Simulation summary

a-Fe70P21Cr9; DFT (r2SCAN) (remark: a learned potential made the glass; this method failed its lab check); vibrational thermal conductivity at 300 K: 0.84 W/(m K)
a-Fe67Ti19Zr14; DFT (r2SCAN) (remark: a learned potential made the glass; some cells are partly ordered; this method failed its lab check); vibrational thermal conductivity at 300 K: 0.81 W/(m K)
amorphous Fe50B25Ni25; DFT (r2SCAN) (remark: a learned potential made the glass; this method failed its lab check); vibrational thermal conductivity at 300 K: 0.86 W/(m K)
a-Co84B16; DFT (r2SCAN) (remark: a learned potential made the glass; this method failed its lab check); vibrational thermal conductivity at 300 K: 0.96 W/(m K)
a-Fe82Si8P5Zr5; DFT (r2SCAN) (remark: a learned potential made the glass; this method failed its lab check); vibrational thermal conductivity at 300 K: 0.84 W/(m K)
amorphous Fe56B24Y20; DFT (r2SCAN) (remark: a learned potential made the glass; this method failed its lab check); vibrational thermal conductivity at 300 K: 0.54 W/(m K)
a-Co78Fe11Zr11; DFT (r2SCAN) (remark: a learned potential made the glass; this method failed its lab check); vibrational thermal conductivity at 300 K: 0.86 W/(m K)
a-Fe41Co38P21; DFT (r2SCAN) (remark: a learned potential made the glass; this method failed its lab check); vibrational thermal conductivity at 300 K: 0.83 W/(m K)
a-Co89Zr11; DFT (r2SCAN) (remark: a learned potential made the glass; some cells are partly ordered; this method failed its lab check); vibrational thermal conductivity at 300 K: 0.92 W/(m K)
a-Co65Nb20Hf10Si5; DFT (r2SCAN) (remark: a learned potential made the glass; this method failed its lab check); vibrational thermal conductivity at 300 K: 0.66 W/(m K)
amorphous Fe68Nb16Si16; DFT (r2SCAN) (remark: a learned potential made the glass; some cells are partly ordered; this method failed its lab check); vibrational thermal conductivity at 300 K: 0.80 W/(m K)
amorphous Fe39B33Co28; DFT (r2SCAN) (remark: a learned potential made the glass; this method failed its lab check); vibrational thermal conductivity at 300 K: 0.88 W/(m K)